Computed values

crystal; space group; system; theory; remark; result
non-crystalline SiO2 with 4.1 surface OH groups per square nanometer; -; "reaction O-H* + HfCp(OMe)3 → O-Hf(C5H5)(OMe)2* + MeOH (HfCp(OMe)3 = (cyclopentadienyl)trimethoxohafnium) at a full inhibitor layer of bis(dimethylamino)dimethylsilane (bound by SiMe2(NMe2)2 + H* → SiC4H12N* + C2H7N; 2.1 per nm²), 1.45 nm² surface unit cell"; rev-vdW-DF2//r²SCAN+rVV10; "not checked against measurements; one patch of a glass that a learned potential made; the slab has a lower form"; "TS energy relative to separated reactants 0.17 eV; barrier height measured from the adsorbed state 0.78 eV; ΔETS = ETS(with inhibitor) − ETS(without inhibitor), best site on each surface 1.17 eV; ΔE_rxn (separated reactants → adsorbed products) -0.30 eV; ΔE, separated reactants → separated products 0.05 eV"
Zr at the Σ17 (530)/[001] STGB of body-centered cubic Mo; -; one solute per 0.87 nm² of boundary area; r2SCAN; not checked against measurements; solute segregation energy at the as-cleaved fracture surface, no redistribution to more stable sites, relative to a substitutional site in bulk Mo (negative means attraction to the surface) -0.88 eV
CaF2; Fm-3m; interstitial C; r²SCAN with HSE06 band edges; a lower state may be missing; "0–0 transition energy for electron capture starting from charge state +1 4.84 eV; structural relaxation energy after a defect of charge +1 captures an electron 4.91 eV"
a-InGaZnO4 at a low density of 4.75 g/cm³; -; "O atom (bonded to 2 In and 2 Zn; 3.56 Å from the defect) at interstitial H (charge -1; as a hydroxyl; nearest metals In at 2.7 Å, In at 2.8 Å, In at 2.8 Å, Ga at 2.8 Å and Ga at 2.9 Å)"; LAK on r²SCAN geometries; "such values missed their lab check; a learned potential made the glass; it may ionize in a larger cell; metals trap two of the electrons, and in HSE06 such forms are almost never as stable as charge +1; includes a lasting rearrangement of the glass"; ¹⁷O quadrupole coupling C_Q (eQV_zz/h) -2.92 MHz
Ru; P63/mmc; freestanding 1.71 nm thick membrane with (0001) surface orientation, made, thickness: 8 atomic layers, top-side adsorbate: ordered N at 7.9 atoms/nm², temperature: 300 K, transport direction: [1-100]; RPBE on rescaled r²SCAN geometries; not checked against measurements; "ballistic-limit G/W (chemical potential shift Δμ = -0.2 eV) 27.8 G₀/nm; ballistic-limit G/W (chemical potential shift Δμ = -0.1 eV) 28.3 G₀/nm; ballistic-limit G/W (chemical potential shift Δμ = +0.1 eV) 29.2 G₀/nm; ballistic-limit G/W (chemical potential shift Δμ = +0.2 eV) 30.6 G₀/nm"
OSG (SiCOH) with a Si-CH2-Si to Si-O-Si ratio of 1:3 (Si32C16O48H32 cell); -; reaction Si-O + H2 → Si-H + H-O of one molecule with one Si-O bond, one bond selected for low ETS, r = 1.63 Å, θ(Si–O–Si) = 138°, nearest neighbors of attacked Si: 3 O and 1 C, of leaving O: 2 Si; r²SCAN+rVV10; "barely checked against measurements; the glass is a bond-switching model; probably about 0.2 eV too low, to judge by coupled cluster on molecules"; "transition state energy ETS (referenced to the free gas and pristine glass) 2.17 eV; ΔE‡ relative to the molecule's lowest minimum beside the bond 2.28 eV"
gas-phase reaction TiCl3(NEtMe) → TiCl2(NEtMe) + Cl; -; -; a collision-limit estimate on CCSD(T)//PBE0-D3(BJ); not checked against measurements; "upper bound on log10(k∞/s⁻¹) at 200 °C -27.8; upper bound on log10(k∞/s⁻¹) at 300 °C -19.9; upper bound on log10(k∞/s⁻¹) at 400 °C -14.4"
(2×1) phase of H-covered Si(001); -; "band of the bend of SiH bonded to two Si (the higher in wavenumber of 2 such; one mode per cell) at the reacting site after the step H* + H* → H2(g) (with both atoms from the first of two neighbouring top atoms that aren't dimerised (SiH-H and SiH-H); each site atom also has an outer H), 2.4 nm² supercell"; r²SCAN+rVV10; the product may have lower forms; "harm. freq. 655 cm-1; ν̃_harm with H replaced by ²H 495 cm-1"
a-Al2O3 surface covered with fluorine at 7.2 atoms/nm²; -; reaction aniline → NHPh* + H* (by N-H scission), 1.11 nm² surface unit cell; r²SCAN+rVV10; "one patch of a glass that a learned potential made; the slab has a lower form"; "H–O separation at the saddle point for the bond that forms 0.98 Å; N–Al separation at the saddle point for the bond that forms 1.80 Å; dTS(N–H) of the bond cleaved in the reaction 2.16 Å; minimum possible magnitude of the transition state's imaginary frequency 92 cm-1"
ordered Hf0.5Zr0.5O2; Pc; N(i) defect, polar o-phase, alternating Hf/Zr (001) layers, q = -1, 3-coordinate O site, defect point group C1; RPBE at r²SCAN's lattice; -; nitrogen–oxygen bond distance in the defect center 1.477 Å
monoclinic HfO2; P21/c; C(O)–H(i) pair, oxygen site having 4 hafnium neighbours, mean distance 2.20 Å, excess of spin-up over spin-down worth 1 μB at charge 0 and 0 μB at charge -1, charge 0 relaxed to a metastable form; HSE06 + one-dimensional multiphonon theory; "one charge is never the lowest (negative U); such values missed their lab check badly, and real capture can be far faster"; "electron trapping cross-section at 300 K, direct multiphonon mechanism, trap charge 0 before capture 4.6e-24 cm²; electron trapping cross-section at 450 K, direct multiphonon mechanism, trap charge 0 before capture 1.2e-22 cm²; nonradiative electron capture coefficient at 300 K, direct multiphonon emission, for a center initially in charge state 0 4.3e-17 cm³/s; local Arrhenius activation energy of the electron-capture cross-section σn at about 300 K, trap charge 0 before capture 0.18 eV"
gas-phase ion-pair formation e⁻ + InMeF(dmp) → InMe(dmp)⁺ + F⁻ + e⁻; -; dmp: 3-dimethylaminopropyl; PBE0-D3(BJ)//ωB97X-D3(BJ); not checked against measurements; 0 K thermochemical limit for the reaction 6.95 eV